DFT results

HSE06 on r²SCAN geometries run on melt-quenched amorphous InGaZnO₄ (quench rate 270 K/ps), O atom (bonded to 1 In, 2 Ga and 1 Zn; 3.01 Å from the defect) at an O vacancy holding one H (charge -1; as H on metal; the missing O was bonded to 2 In and 1 Ga; nearest metals In at 1.8 Å, Ga at 2.1 Å, In at 2.4 Å, In at 3.5 Å and Ga at 3.5 Å) (remark: such values missed their lab check; a learned potential made the glass; it may ionize in a larger cell; metals trap two of the electrons, and in HSE06 such forms are almost never as stable as charge +1; the sign means little, as η is near 1) finished: quadrupole coupling C_Q of ¹⁷O = -1.15 MHz